| compound | space group | system | method | remark | result |
|---|---|---|---|---|---|
| bixbyite Sc$_2$O$_3$ | - | point defect As$_{O}$ | r2SCAN with HSE06 band edges | the carriers may be the host's own; a charge may not be stable; a further charge may be stable; this method missed its lab check | highest thermodynamically stable charge state 7 e |
| Mg1 Se8 Zn7 | F-43m, #216 | point defect Li$_{Mg}$, chemically ordered alloy | HSE | a further charge may be stable; not checked against measurements | highest thermodynamically stable charge state 1 e; q$_{min}$ (lowest stable charge state) -1 e |
| S3 Se1 Zn4 | P-43m, #215 | point defect Al$_{i}$, chemically ordered alloy | r2SCAN with HSE06 band edges | a lower state may be missing; a further charge may be stable | highest thermodynamically stable charge state 3 e; q$_{min}$ (lowest stable charge state) -1 e |
| Dy2O3 | Ia-3 | interstitial Fe | HSE | a lower state may be missing; this method missed its lab check | highest thermodynamically stable charge state 3 e |